DFT results

- SrScAgTe3 (space group P21/m, No. 11), silver-site magnesium, 1 out of 4: HSE06 hybrid DFT substitutional energy -0.2 eV
- Ca2MgAu3Al4 (space group C222), Sn substituting for Al (site 3 of 3), 1 in 12: r2SCAN meta-GGA substitutional energy -0.2 eV
- YPt4GaAl2 (space group R-3m), Pb substituting for Ga, 1 in 4: r²SCAN+rVV10 (remark: doubtful: it includes the strain energy of another functional's geometry) substitutional energy 3.1 eV
- VW2MoSi8 (space group P4/mmm, No. 123), silicon-site antimony (next to 5 Si, 4 V and 1 W), 1 out of 32: r²SCAN+D3(BJ) substitutional energy 1.8 eV